Simulation summary

formula, symmetry, method, result
Sn2Se3S, Pmn21, r²SCAN+rVV10, field gradient Vzz (S) -5.92 ×10²¹ V/m²; field gradient's asymmetry (S) 0.11; quadrupole coupling size (S) 9.94 MHz; highest NQR line (S) 4.98 MHz
tetragonal Ba3Gd2O5Br2, #139, r²SCAN, distance to the next valence band of its spin 0.00 eV
tetragonal Sr2RhN2, #139, r²SCAN, unscreened plasma energy of free electrons 1.89 eV; least unscreened plasma energy over polarisations 1.74 eV; lowest plasmon 4.41 eV; width of clear window above plasmon 0.00 eV; sunlight absorbed by an opaque piece 69 %; daylight through a 10 nm film 40 %
rhombohedral Ni2FeSnO6, #146, r²SCAN+U, mean Bader charge (Ni) 1.39 e; mean Bader charge (Fe) 1.94 e; mean Bader charge (Sn) 2.54 e; mean Bader charge (O) -1.21 e
monoclinic HfMnAs, #11, r²SCAN, mean Bader basin volume (Hf) 14.4 Å³; mean Bader basin volume (Mn) 13.0 Å³; mean Bader basin volume (As) 20.5 Å³
monoclinic La2Ir2Si2C, #12, r²SCAN, bulk modulus 109 GPa
trigonal Cs2GdYO4, #164, r²SCAN, largest spin moment within a sphere 6.87 μB
monoclinic C14H20N4S, #4, r²SCAN+rVV10, energy of formation -0.06 eV/atom
monoclinic HfZrFe, #12, r²SCAN, "sizes of spin moments (with spin-orbit coupling, Zr) 0.18 μB; sizes of spin moments (with spin-orbit coupling, Fe) 1.60 μB"
triclinic C21H25NO6, #1, r²SCAN+rVV10, volume 9.0 Å³/atom
Au2AsTe, Cm, r²SCAN+rVV10, shear modulus 16.1 GPa; Young's modulus 43.1 GPa; Poisson ratio 0.34; density 10.5 g/cm³; hydrostatic bulk modulus 36.7 GPa; universal anisotropy index 6.1
cubic Sc2IrGa, #225, r²SCAN, "electrons per atom (filled shells, Sc 3d) 1.9; band centre from the Fermi level (filled shells, Sc 3d) -2.49 eV; electrons per atom (filled shells, Ir 5d) 8.0; band centre from the Fermi level (filled shells, Ir 5d) -2.98 eV; electrons per atom (filled shells, Ga 4s) 1.3; band centre from the Fermi level (filled shells, Ga 4s) -6.94 eV"